At the HSE06 level, Al on Zr's site next to N on O's site in monoclinic ZrO2 (P21/c) (charge +3, spin 1/2, on the O site with 3 Zr at a mean 2.09 Å, about C1 symmetry, nucleus: Zr with 7 O at 2.03 to 2.40 Å, 3.38 Å from the atom with the most spin) (remark: the isotropic part lacks core polarization) shows an anisotropic component (A∥ − A_iso)/2 of the ⁹¹Zr hyperfine tensor of -1.08 MHz.
According to PBEsol on HSE06 geometries, Mg on Hf's site next to Y on Hf's site in HfZrO4 (Pc) (polar orthorhombic phase, Hf and Zr in alternate (001) planes, charge 0, spin 1/2, about C1 symmetry, nucleus: Zr with 7 O at 2.05 to 2.27 Å, 2.09 Å from the atom with the most spin) (remark: a lower, rearranged state exists; the isotropic part lacks core polarization) has an anisotropic component (A∥ − A_iso)/2 of the ⁹¹Zr hyperfine tensor of 0.38 MHz.